crystal	space group	functional	volume [Å³/atom]
In4GaSb2As3	Cm	DFT-LDA	28.8